First-principles data

1. SbSiTe3 in R-3, temperature: 600, bands: hse06, carriers: holes, doping: 19: strained cells' levels (r2SCAN, without spin-orbit coupling) deformation potential E_def of the valence band 3.1 eV
2. Rb2I4O11 in P1: HSE06 hybrid DFT net spin moment 0.00 μB/atom
3. Hf4C3S in P63/mmc, (0001) surface: r2SCAN meta-GGA electron work function 5.07 eV
4. YIn11N12 in Pmc2_1: r2SCAN+rVV10 K0 141 GPa